We ran r2SCAN+rVV10 on the lanthanum gallium nitride La3GaN (Pm-3m) and found that its reflectivity (450 nm) is 54 %, its reflectivity (550 nm) is 52 %, its reflectivity (633 nm) is 59 % and its reflectivity (650 nm) is 60 %.
When the cesium beryllium scandium fluoride CsBe2ScF8 (R-3) is calculated with r²SCAN, the Vzz(Cs) is 10.7 ×10²¹ V/m², the η of the EFG at Cs is 0.00, the abs(CQ) for Cs is 0.887 MHz, the max. NQR freq. (Cs) is 0.190 MHz, the Vzz(Be) is -0.40 ×10²¹ V/m² and the η of the EFG at Be is 0.00.